Computed values

## HfC [Fm-3m], Mo at the Hf position
optB86b-vdW on r2SCAN geometries results
remark: not checked against measurements
Mo impurity formation energy, referenced to bulk Mo and bulk Hf: 2.09 eV

## the reaction NiCpN* → NiN* + (Cp)* on Al-terminated NiAl(100)
RPBE//rev-vdW-DF2 results
remark: this method puts whole depositions too far uphill
reaction energy relative to isolated adsorbed species, without coadsorbate interactions: -0.44 eV

## adsorbed HCO on Ir(211) with preadsorbed CH2CHCH2 at 1.8 per nm², 1.09 nm² cell
RPBE//rev-vdW-DF2 results
remark: the same calculation in rev-vdW-DF2 missed its lab check on clean surfaces
reaction energy to form it from the gases CH4, H2O and H2: 1.34 eV
change in adsorption energy relative to the clean surface (positive = weaker binding): 0.16 eV

## amorphous In-Zn-O with In:Zn = 5:1, O atom (neighbours In at 2.09 Å (which has 6 O), In at 2.11 Å (6 O), In at 2.19 Å (5 O); 3.45 Å from the defect) at an O vacancy (charge 0; the missing O was bonded to 4 In; nearest metals In at 2.1 Å, In at 2.2 Å, In at 2.6 Å, In at 2.7 Å and Zn at 3.3 Å), 1 eV broadening, energy scale calibrated to ZnO's measured peak
r2SCAN with half a core hole results
remark: such values missed their lab check; a learned potential made the glass; the structure isn't a minimum in HSE06
O K-edge XANES onset energy at σ = 0.25 Mb: 530.14 eV
intensity-weighted mean energy of the O K-edge absorption (528–548 eV): 538.22 eV
position of the 1st of 3 absorption peaks at the O K edge: 532.8 eV
E_peak (O K-edge XAS, 2nd of 3 peaks): 535.8 eV
O K-edge photoabsorption peak location (no. 3 of 3): 539.2 eV